Computed values

Crystal; System; Method; Remark; Isotropic hyperfine constant A_iso of ¹¹⁵In [MHz]; Principal value of A(¹¹⁵In) with the smallest magnitude [MHz]; Intermediate-magnitude principal value of the ¹¹⁵In hyperfine tensor [MHz]; Largest-magnitude principal value of the ¹¹⁵In hyperfine tensor [MHz]
amorphous InZnO_x (In/Zn = 1/3); "In atom (neighbours O at 2.14, 2.17, 2.17, 2.23, 2.30 and 2.35 Å; nearest metal Zn at 3.06 Å; 4.6 Å from the defect) at an O vacancy (charge +1; the missing O was bonded to 1 In and 3 Zn; nearest metals Zn at 1.9 Å, Zn at 1.9 Å, Zn at 2.5 Å, In at 2.6 Å and In at 3.3 Å)"; HSE06 on r2SCAN geometries; "not checked against measurements; a learned potential made the glass; it may ionize in a larger cell; this method's Ga and In couplings were 30 to 70% too small in two measured radicals; the isotropic part lacks core polarization; this form is never the stable one in HSE06"; 69.9; 69.1; 69.4; 71.1
non-crystalline In–Ga–Zn oxide with [In]:[Ga]:[Zn] = 1:1:2; "In atom (neighbours O at 2.13, 2.13, 2.16, 2.17 and 2.21 Å; nearest metal Zn at 2.95 Å; 6.56 Å from the defect) at an O vacancy holding one H (charge 0; as H on metal; the missing O was bonded to 1 In and 2 Zn; nearest metals Zn at 1.8 Å, Zn at 2.2 Å, Zn at 2.8 Å, In at 3.0 Å and Zn at 3.3 Å)"; r2SCAN; "not checked against measurements; a learned potential made the glass; it may ionize in a larger cell; this method's Ga and In couplings were 30 to 70% too small in two measured radicals; the isotropic part lacks core polarization; this form is never the stable one in HSE06"; 153; 152; 153; 155
a-InGaZnO4; "In atom (neighbours O at 2.13, 2.16, 2.17, 2.23, 2.26 and 2.36 Å; nearest metal Zn at 3.14 Å; 3.94 Å from the defect) at an O vacancy (charge +1; the missing O was bonded to 2 Ga and 1 Zn; nearest metals Ga at 1.7 Å, Ga at 1.8 Å, Zn at 2.0 Å, In at 3.7 Å and Zn at 3.8 Å)"; r2SCAN; "not checked against measurements; a learned potential made the glass; this method's Ga and In couplings were 30 to 70% too small in two measured radicals; the isotropic part lacks core polarization; this form is never the stable one in HSE06"; 279; 270; 272; 296
amorphous InGaO_x (In/Ga = 1/1); "In atom (neighbours O at 2.12, 2.17, 2.18, 2.22 and 2.58 Å; nearest metal Ga at 3.30 Å; 1.95 Å from the defect) with the most spin in its sphere at an O vacancy (charge +1; the missing O was bonded to 2 In and 1 Ga; nearest metals In at 1.9 Å, In at 2.0 Å, Ga at 2.3 Å, Ga at 3.6 Å and Ga at 3.6 Å)"; r2SCAN; "not checked against measurements; a learned potential made the glass; this method's Ga and In couplings were 30 to 70% too small in two measured radicals; the isotropic part lacks core polarization; this form is never the stable one in HSE06"; 3525; 3459; 3463; 3654